HSE gives CrSbTe4 (C2/m) a computed bandgap energy of 0.00 eV.